Compound & System & Functional & Number of gauche bonds in the tails [per cell] & Mean number of bonds to the surface [per molecule] & Mean bond length from the molecule's O to the surface's Ti [Å] \\
\hline
bare TiN(100) & ordered monolayer of the alcohol C18H38O (R-OH → RO* + ½ H2, R = octadecyl), 4.48 molecules per nm², 2 per cell & rev-vdW-DF2 & 0 & 1 & 1.83 \\